DFT-r2SCAN predicts that Fe2Co5 (P-1) has an average net Bader charge per Fe atom of 0.17 e and an average net Bader charge per Co atom of -0.07 e.
DFT-r2SCAN predicts that CuHPO3·2H2O (P212121, no. 19) has an average spin moment per Cu atom including induced moments of 1 μB.
r2SCAN+SOC predicts that ThCuLiSe3 (Cmcm, no. 63) has a spin splitting ΔE_VB of 0.00 meV, a valence-band spin-splitting coefficient α of 0.00 eV Å, an energy separation of the spin-split conduction bands of 0.00 meV and a spin-splitting parameter α of the conduction band of 0.00 eV Å.
r2SCAN+U+rVV10 predicts that VCuTlCl5 (C2/c, no. 15) has a calculated direct gap E_g^dir of 0.39 eV and a calculated energy gap including spin-orbit interaction of 0.35 eV.
DFT-r2SCAN gives Bi3SbO7 (P-1, no. 2) an average Bader volume of Bi of 19.1 Å3, an average Bader volume of Sb of 9.1 Å3 and an average Bader volume of O of 14.1 Å3.
DFT-r2SCAN gives Ti2InN (P63/mmc) an elastic modulus c11 of 266 GPa, an elastic modulus c12 of 68.2 GPa, an elastic modulus c13 of 104 GPa, an elastic modulus c33 of 267 GPa and an elastic modulus c44 of 102 GPa.
DFT-r2SCAN gives Ru7Hf4As6 (Im-3m, no. 229) a V/N of 15.7 Å³/atom.
DFT-r2SCAN predicts that Zn8Co (I4/mmm, no. 139) has an enthalpy of formation of 0.02 eV per atom.